First-principles data

Sr6YFeB6O18 (R-3); r²SCAN+U; formation energy -3.1 eV per atom
TaVO5 (Pnma); r²SCAN+U+rVV10; shear modulus 45 GPa; Young's modulus 120 GPa
h-FeYO3 (P6_3cm); r²SCAN+U (remark: without LO-TO splitting); highest zone-center phonon 713 cm⁻¹
Mg3SrTe4 (P3m1); r²SCAN; magnetic moment 0.0 μB per atom
CrB-type NiB; r²SCAN; root-mean-square Fermi velocity 5.47 10⁵ m/s; plasma frequency along a 4.30 eV; plasma frequency along b 5.14 eV; plasma frequency along c 5.72 eV
CuSeS (P2_13), spin-orbit: if heavy; r²SCAN; resistivity at 300 K of a square wire 8 nm wide in r2SCAN, with any correction for spin-orbit coupling 59.1 μΩ cm
Nb2MoSe (P4/nmm); GGA-PBEsol; bulk modulus 92 GPa
(010) BiAl2InSb2 surface (Imm2); r²SCAN+rVV10; surface energy 0.6 J/m²
CsLiBe2I3BrCl2 (P1); r²SCAN, static, by perturbation theory; powder's static d 1.88 pm/V; static d for like polarisations in the best direction 3.94 pm/V
Hf2VB6 (P6/mmm); Meep, on r²SCAN+rVV10; wire-grid extinction ratio at 248 nm 34.0 dB; wire-grid transmittance at 248 nm 44 %
Li3GeAs3Te7 (P1); r²SCAN; formation energy -0.4 eV per atom
Be4Ni3Si2 (R3m); GGA-PBEsol; density 5.00 g/cm³; energy above competing phases 45 meV/atom; states at Fermi level 0.25 per eV per atom
VTi2O4 (Fdd2); r²SCAN+U; formation energy -2.8 eV per atom
Hf3Zr3N8 (Pmmn), temperature: 300; r²SCAN; lattice thermal conductivity in its best direction at 300 K by the Boltzmann equation in r2SCAN 14.67 W/(m K); mean lattice thermal conductivity with one isotope of each element at 300 K by the Boltzmann equation in r2SCAN 8.75 W/(m K); share of the heat-carrying phonons' scattering that is by four-phonon collisions at 300 K by the Boltzmann equation in r2SCAN 8.6 %; free path beyond which half of the heat is carried at 300 K by the Boltzmann equation in r2SCAN 14.6 nm; lattice thermal conductivity along a at 300 K by the Boltzmann equation in r2SCAN 14.67 W/(m K); lattice thermal conductivity along b at 300 K by the Boltzmann equation in r2SCAN 5.42 W/(m K)
Ba2GeP4 (I-42d), temperature: 300; Boltzmann equation in r²SCAN; mean lattice thermal conductivity at 300 K by the Boltzmann equation in r2SCAN 1.76 W/(m K); lattice thermal conductivity in its worst direction at 300 K by the Boltzmann equation in r2SCAN 1.44 W/(m K); ratio of the best direction's lattice thermal conductivity to the worst's at 300 K by the Boltzmann equation in r2SCAN 1.33; mean width of the phonons, as a share of their frequency, at 300 K by the Boltzmann equation in r2SCAN 2.26 %; share of the lattice thermal conductivity that is tunnelling between modes at 300 K by the Boltzmann equation in r2SCAN 12.98 %
ScMg2S3 (P6_3/mmc); r²SCAN+rVV10; magnetic moment 0.0 μB per atom
Sc2TeS2 (Immm), temperature: 300, bands: hse06, carriers: electrons, doping: 19; AMSET without the carriers' screening of phonons (r²SCAN's bands fitted to HSE06's, with spin-orbit coupling); mobility of electrons at 300 K by AMSET 71 cm²/(V s); mobility of electrons at 300 K by AMSET along the second-best axis 70 cm²/(V s); share of polar phonons in the pure crystal's scattering of electrons at 300 K 95 %; rate at which polar phonons scatter electrons in the pure crystal at 300 K 47.0 per ps; mobility with 10¹⁹ electrons per cm³ at 300 K by AMSET 48 cm²/(V s); conductivity with 10¹⁹ electrons per cm³ at 300 K by AMSET 78 S/cm
(101) Hf2O surface (Pnnm); r²SCAN; work function 3.5 eV
ErRbSbF7 (Cmcm), gap: G0W0; the Bethe-Salpeter equation (on r²SCAN's bands); binding energy of the lowest singlet exciton by the Bethe-Salpeter equation 1.703 eV; height of the first bright exciton above the lowest singlet 0.000 meV; separation of the lowest singlet from the first that isn't dark 0.000 meV; total oscillator strength of the first bright exciton 2.53 per nm³; best-polarised oscillator strength of the first bright exciton 7.6 per nm³; height of the lowest singlet exciton above the lowest triplet 1391.7 meV
Cu4Se3 (R-3m); r²SCAN; spin polarisation of the current, negative for the minority spin 0.00 %; lowest plasma frequency of any direction 1.83 eV; highest plasma frequency of any direction 3.76 eV; resistivity times mean free path 16.4 10⁻¹⁶ Ω m²; resistivity times mean free path, along the best axis 12.6 10⁻¹⁶ Ω m²; resistivity times mean free path, along the worst axis 41.5 10⁻¹⁶ Ω m²
Li2TiO3 (Cmc21); r²SCAN+U; bulk modulus 70 GPa
GaZnYLaGeAsO2 (R3m); r²SCAN+rVV10; magnetic moment 0.0 μB per atom
Ga3ScN4 (P6_3mc); HSE; computed least direct gap 3.65 eV; computed band gap with spin-orbit coupling 3.65 eV; density 5.32 g/cm³; energy above competing phases 117 meV/atom
AlRhRu3TiZrSi (R3m), temperature: 300; Boltzmann equation in the hybrid HSE06; mean lattice thermal conductivity at 300 K by the Boltzmann equation in HSE06 18.30 W/(m K); lattice thermal conductivity in its worst direction at 300 K by the Boltzmann equation in HSE06 18.07 W/(m K); ratio of the best direction's lattice thermal conductivity to the worst's at 300 K by the Boltzmann equation in HSE06 1.04; mean width of the phonons, as a share of their frequency, at 300 K by the Boltzmann equation in HSE06 0.30 %; share of the lattice thermal conductivity that is tunnelling between modes at 300 K by the Boltzmann equation in HSE06 1.00 %